DFT results

At the GGA-PBEsol level, a neutral Au-site vacancy (next to 3 In and 6 Mg) in MgAuIn in P-62m (27-atom cell, chemical potentials of the pure elements) shows an E_f of 1.54 eV.
At the r²SCAN level, Cs2AgCoCl6 in P-3m1 (remark: doubtful) shows an electron band mass of 2.37 m₀.
At the SOGGA level, Ta substituting for Cr (site 1 of 2) in SrCr4Se8 in R-3m (1 in 8) shows a mean density of states in a window of roughly ±0.4 eV centred on EF of 0.404 states/eV per atom, a spin polarization near EF of 66.23 %, a cell spin magnetic moment of 19.15 Bohr magnetons and a maximum site-projected spin moment of 2.791 Bohr magnetons.
According to HSE12s+SOC, LaYCu2Si2 in P-3m1 has a mean density of states in a window of roughly ±0.2 eV centred on EF of 0.255 states/eV per atom.
According to HSE, Ca substituting for Ba (5-fold site) in Ba2YO3F in P4/nmm (1 in 8) (remark: doubtful: it includes the strain energy of another functional's geometry) has a substitution energy of 0.31 eV.
At the GGA-PBEsol level, Mn2IrRh2PtAlGa in I212121 shows a total magnetic moment per atom of 1.11 μB/atom.
According to r²SCAN, a neutral Mg-site vacancy in LiMgFeO3 in C2 (36 atoms per supercell) has a calculated largest gap near EF of 0.524 eV and a calculated HOMO-LUMO energy gap ΔEHL of 0.524 eV.
According to DD-r²SCANH, a neutral O-site vacancy in PbO in I4/m (24 atoms per supercell) (remark: doubtful) has a calculated largest gap near EF of 1.381 eV. In the lab, undoped PbO (α, P4/nmm) shows a band gap of 1.96 eV (direct).
At the GGA-PBEsol level, Ti substituting for vanadium in V3S4 in P63/m (1/12 substitution) shows a mean density of states in a window of roughly ±0.4 eV centred on EF of 0.565 states/eV per atom.
According to HSE, neutral interstitial H in Mg5Zn3 in P63/mcm (32 atoms per supercell) has a mean density of states in a window of roughly ±0.4 eV centred on EF of 0.281 states/eV per atom.
At the r²SCAN+rVV10 level, TaW2MoSe8 in P-6m2 shows a mean density of states in a window of roughly ±0.4 eV centred on EF of 0.205 states/eV per atom.
At the r²SCAN level, N substituting for S (site 2 of 8) in BeCdZn2S4 in Cm (3.12% N doping) shows an a of 25.16 Å, a b-axis lattice constant of 3.757 Å, a c of 6.546 Å, a doped-site bond distance d_avg, averaged over the 4 nearest neighbours of 1.956 Å and a relative change in volume per atom of -1.865 %.
At the HSE12+SOC level, the (110) surface of ZrIr2Zn in Fm-3m (4.4 Å film) shows a calculated bandgap of 0.00 eV.
According to EAM (force field), Au4Cu in I4/mmm has a bulk modulus K of 178 GPa.
According to AM05, Pd substituting for Li (3-fold site) in anticotunnite Li2O (12.5% Pd doping) has a cell spin magnetic moment of 1 Bohr magnetons and a maximum site-projected spin moment of 0.600 Bohr magnetons.
According to r²SCAN, Si substituting for As (site 1 of 2) in Ca8As5P in I-4 (1/10 substitution) has a mean density of states in a window of roughly ±0.4 eV centred on EF of 0.471 states/eV per atom.